Calculated properties

Q: What does PBE0-D3(BJ)//ωB97X-D3(BJ) give for the reaction CFCl(g) → CF(g) + Cl(g) (remark: not checked against measurements)?
A: The dissociation energy at 0 K is 3.46 eV.

Task: estimate the optB88-vdW//r2SCAN+rVV10 result for the reaction Ru(tmm)(CO)3 → Ru(tmm)(CO)2* + CO (Ru(tmm)(CO)3 = tricarbonyl(trimethylenemethane)ruthenium) at a full inhibitor layer of trimethoxy(propyl)silane (bound by Si(nPr)(OMe)3 + H* → SiC5H13O2* + CH4O; 1.8 per nm²), less one molecule per cell, on TiN(111) with θ(O) = 1 at the next N sites and θ(H) = 1/3 on top of the O (1.62 nm² cell) (remark: not checked against measurements; other bonds change too).
Answer: energy change of reaction from isolated reactants to adsorbed products 0.02 eV and reaction energy from the separated reactants to the separated products 0.33 eV

Task: estimate the r2SCAN+rVV10 result for the reaction RuO4 → RuO3* + O* at a full inhibitor layer of aniline (bound by aniline → C6H6N* + ½ H2; 1.9 per nm²), less one molecule per cell, on clean Ru(0001) (1.57 nm² cell) (remark: an unconfirmed saddle).
Answer: qB(reacting O, TS) from Bader charge analysis -0.96 e

Q: What does ωB97M-V/SMD//B3LYP-D4 give for the aqueous reaction in which the ClO⁻ anion oxidizes the germanium–silicon bond of the SiGe model cluster Ge(SiH3)(OH)2-SiH3 (3 further explicit waters, etchant at 1 mol/L, multistep oxidation) (remark: this method missed its lab check; the change with temperature is unreliable; ωB97M-V's barriers for Ge and SiGe are far above those from measured etch rates)?
A: The Gibbs free energy of activation ΔG‡ at 80 °C for the greatest climb from the reactants or any previously reached minimum is 53.3 kJ/mol and the log10 of the pseudo-first-order Eyring rate constant per bond in s⁻¹ at 80 °C and 1 mol/L etchant is 5.0.